DFT results

When CoPt2Pd (space group P4/mmm) is calculated with PBEsol, the net magnetization is 0.73 Bohr magnetons per atom.

We ran PBEsol on the (10-11) surface of WPd4 (space group R-3m) (7.1 Å film) and found that its surface energy γ is 2.20 J m-2.

When Sn incorporated on the Al sublattice in Al2MoW5 (space group P-4m2) (sublattice concentration 1/8) is calculated with HSE06, the density of states within about 0.4 eV of the Fermi energy is 0.346 states/eV per atom.

When As incorporated on the Ni sublattice in δ-Al3Ni2 (sublattice concentration 1/18) is calculated with HSE12, the density of states within about 0.4 eV of the Fermi energy is 0.164 states/eV per atom.

We ran HISS on the (11-20) surface plane of CHfZr (space group P3m1) (thickness t = 6.5 Å) and found that its density of states within about 0.2 eV of the Fermi energy is 0.706 states/eV per atom.

When Pt substituting for Ni (next to 4 Ir and 8 Ni) in IrNi6Cu (space group P4/mmm) (1 in 24) is calculated with r2SCAN (remark: doubtful), the total spin magnetic moment of the cell is 19.04 μB.

When a (100) film of Ti2Pd2Ag (about 15 Å thick (on the ordered crystal's own axes), with Ni for the outermost Pd) is calculated with r2SCAN, the density of states within about 0.2 eV of the Fermi energy is 0.849 states/eV per atom, the degree of spin polarisation around EF is 25.33 % and the maximum local spin moment is 1.254 μB.

When the (10-10) surface plane of Ag7Au2 (space group P-62m) (thickness t = 13.7 Å) is calculated with PBEsol, the density of states within about 0.2 eV of the Fermi energy is 0.275 states/eV per atom.

We ran PBEsol on P substituting for C (next to 4 Ge) in Ge6Si5C3 (space group Cm) (1 in 6) and found that its density of states within about 0.4 eV of the Fermi energy is 0.128 states/eV per atom.

We ran r²SCAN+D3(BJ)+SOC on the (110) surface plane of Au3Cu2 (space group I4/mmm) (thickness t = 8.0 Å) (remark: doubtful: it includes the strain energy of another functional's geometry) and found that its surface energy γ is 1.73 J m-2. Measurements on Cu0.4Au0.6 (alloy) find a mean surface energy of 0.91 J/m² (1123 K).

When the (010) surface plane of CdHgTe4Zn2 (space group Cm) (thickness t = 11.1 Å) is calculated with PBEsol, the E_vac − E_CBM is 3.88 eV.

We ran HSE12 on the (010) surface of Y2PdGe (space group Amm2) (5.8 Å film) and found that its work function is 3.66 eV.

We ran r2SCAN on Se4V5 (space group I4/m) and found that its lattice constant a is 9.264 Å, its unit-cell edge length c is 3.340 Å, its theoretical density is 6.611 g/cm³, its average nearest-neighbor distance ⟨dNN⟩ is 2.483 Å and its average distance d_avg from Se to the 6 nearest atoms is 2.524 Å.

When BaO8ScV2 (space group P-3m1) is calculated with r2SCAN, the degree of spin polarisation around EF is -51.84 % and the maximum local spin moment is 0.147 μB.

We ran PET-MAD-S 1.6 (machine-learned potential) on C5Zr6 (space group C2/m) and found that its Hill shear modulus is 126.9 GPa, its Hill-averaged Young's modulus is 303.2 GPa, its ν_VRH is 0.195, its longitudinal sound velocity vl (polycrystalline) is 7.255 km s⁻¹, its S-wave velocity of the polycrystalline material is 4.467 km s⁻¹ and its Debye temperature from elastic wave velocities is 602.9 K.

When Eu incorporated on the Sr sublattice in Ca3MgSr (space group Pm-3m) (sublattice concentration 1/6) is calculated with PET-OMat-S (machine-learned potential), the substitution energy is -0.05 eV.

When As2Rb3 (space group C2/c) is calculated with r²SCAN+SOC (remark: doubtful: it includes the strain energy of another functional's geometry), the E_f is -0.50 eV atom⁻¹.

We ran r2SCAN on Mg6S5Se (space group C2/m) (remark: doubtful) and found that its electron effective mass is 0.34 m_0.

We ran HSE06 on the (100) surface plane of CuLaZr (space group Cmcm) (thickness t = 10.1 Å) and found that its work function is 3.12 eV.

When Hg incorporated on the Zn sublattice (site 5 of 6) in STe5Zn6 (space group Pm) (sublattice concentration 1/12) is calculated with PET-MAD-S 1.6 (machine-learned potential), the substitution energy is 0.98 eV.

We ran PBEsol on a neutral O vacancy in AlO6Sr2Zr (space group Fm-3m) (periodic cell with 30 atoms) and found that its density of states within about 0.4 eV of the Fermi energy is 0.332 states/eV per atom.

We ran LDA on a (111) slab of Pt (platinum) (roughly 9 angstroms thick) and found that its density of states within about 0.2 eV of the Fermi energy is 1.899 states/eV per atom.

When the (100) surface plane of GeSc5Te4 (space group I4/m) (thickness t = 4.6 Å) is calculated with PBEsol, the calculated band-gap energy is 0.00 eV.

We ran LDA on Zr incorporated on the Ti sublattice in Co2IrTi (space group P4/mmm) (sublattice concentration 1/8) (remark: doubtful: it includes the strain energy of another functional's geometry) and found that its substitution energy is 0.51 eV.